| compound | system | functional | remark | result |
|---|---|---|---|---|
| breakdown of Mo(CH2CHCHCH2)(CH2CHCCH2) already adsorbed on molybdenum (110) into Mo(CH2CHCHCH2)* and CH2CHCCH2* | - | harmonic transition-state theory on rev-vdW-DF2 | this method missed its lab check on barriers | base-10 logarithm of the forward reaction rate constant in s⁻¹ at 200 °C 5.9; base-10 logarithm of the forward reaction rate constant in s⁻¹ at 300 °C 7.2; base-10 logarithm of the forward reaction rate constant in s⁻¹ at 400 °C 8.2; log10 kb (s⁻¹ per site, unit coverages) at 300 °C 3.8 |
| (0001)-oriented AlN with NH2 (θ = 0.75) and NH3 (θ = 0.25) preadsorbed on separate top Al atoms, plus HCl adsorbed at an areal density of 8.0 × 10¹⁴ cm⁻² | removal of one surface atom as NH3(g), in-plane supercell area: 1.00 nm2 | r2SCAN+rVV10 | not checked against measurements; an upper bound; the polar slab has an unscreened field | lowest removal energy found among the sites, with any ligands supplied by the surface 1.62 eV |